Calculated properties

formula	symmetry	case	theory	remark	oxygen-17 hyperfine interaction tensor eigenvalue closest to zero [MHz]	¹⁷O A-tensor eigenvalue of intermediate magnitude [MHz]	¹⁷O principal hyperfine coupling constant (largest in magnitude) [MHz]	core contribution to the ¹⁷O Fermi contact term [MHz]
m-HfO2	-	gold in an interstitial position (Au_i), charge 0, spin 1/2, about C1 symmetry, nucleus: O with 4 Hf at 2.13 to 2.33 Å, 2.95 Å from the atom with the most spin	DFT-HSE06	this charge is never the stable one	-7.46	-7.55	-22.7	3.89
quartz (SiO2)	P3221	aluminum–nitrogen defect pair (AlSi–NO), charge +1, spin 1/2, about C1 symmetry, nucleus: O with 1 N at 1.34 Å and 1 Si at 1.73 Å, 1.34 Å from the atom with the most spin	DFT-HSE06	-	14.8	18.3	-130	38.8